First-principles data

With PBE0-D3(BJ)//ωB97X-D3(BJ), we obtain for dissociative electron attachment to gas-phase HfCl4(C2H4) yielding Cl⁻ and HfCl3(C2H4) (remark: not checked against measurements) a thermochemical threshold energy at 0 K of 0.47 eV. Calculations on H atom elimination from WHCl3 upon gas-phase electron capture to leave the WCl3⁻ anion with CCSD(T)//ωB97X-D3(BJ) (remark: not checked against measurements) yield a thermochemical threshold energy at 0 K of 0.94 eV. Calculations on the gas-phase dissociative electron attachment e⁻ + GaMeCl2 → GaCl2 + CH3⁻ with PBE0-D3(BJ)//ωB97X-D3(BJ) (remark: not checked against measurements) yield a thermochemical threshold energy at 0 K of 3.19 eV. Calculations on the gas-phase ion-pair formation e⁻ + HfOF2 → HfOF⁺ + F⁻ + e⁻ with PBE0-D3(BJ)//ωB97X-D3(BJ) (remark: not checked against measurements) yield a thermochemical threshold energy at 0 K of 10.78 eV. With PBE0-D3(BJ)//ωB97X-D3(BJ), we obtain for Cl atom elimination from CClBrI2 upon gas-phase electron capture to leave the CBrI2⁻ anion (remark: not checked against measurements) a thermochemical threshold energy at 0 K of 0.47 eV. With ωB97M-V//ωB97X-D3(BJ), we obtain for the electron-induced loss of a singly charged bromine cation from gas-phase SnOBr2 leaving neutral SnOBr and 2 free electrons (remark: not checked against measurements) a thermochemical threshold energy at 0 K of 13.88 eV. Calculations on the gas-phase dissociative ionization e⁻ + IrCp(C2H4)(CO) → IrCp(CO)⁺ + C2H4 + 2 e⁻ with B2GP-PLYP-D3(BJ)//ωB97X-D3(BJ) (remark: not checked against measurements) yield a thermochemical threshold energy at 0 K of 9.77 eV. With ωB97M-V//ωB97X-D3(BJ), we obtain for the electron-induced cleavage of a free FeI2(CO) molecule into neutral FeI2, the CO⁺ fragment ion and 2 outgoing electrons (remark: not checked against measurements) a thermochemical threshold energy at 0 K of 14.74 eV.